DFT results

[GGA-PBEsol] Be4NiSi (F-43m, cubic), neutral Be vacancy, 24-atom cell (remark: doubtful): average DOS within approximately ±0.4 eV of the Fermi level = 0.262 states/eV per atom
[PET-OMat-S+D3(BJ) (machine-learned potential)] ScIn3Al2N6 (Cm, monoclinic), neutral In-on-Al antisite (site 2 of 2), 36-atom cell, from the pure elements: defect formation energy = 2.6 eV
[HSE] rock-salt CsCl (Fm-3m), (001) surface, 3.4 Å film: calculated E_gap = 5.5 eV [experimental value: bulk CsCl (Pm-3m): band gap = 8.2 eV]
[LDA] ReSTe (P63mc), sheet, 4 layers: average DOS within approximately ±0.2 eV of the Fermi level = 0.790 states/eV per atom